Simulation summary

N8 Pb1 Si5 in No. 166 (+4.5% (0001) biaxial strain) was studied in DFT-PBEsol, where its lowest optical phonon at the zone centre (negative if imaginary) equals 115.9 cm⁻¹. ordered AlAs0.5Sb0.5 in No. 160 was studied in DFT-PBE, where its lowest optical phonon at the zone centre (negative if imaginary) equals 60.53 cm⁻¹. ordered Ge0.6Si0.4 in No. 160 was studied in DFT-PBEsol, where its lowest optical phonon at the zone centre (negative if imaginary) equals 51.58 cm⁻¹. Within CHGNet 0.3.0 (machine-learned potential), Hf1 O8 V3 in No. 10 is found to have a lowest optical phonon at the zone centre (negative if imaginary) of 55.47 cm⁻¹.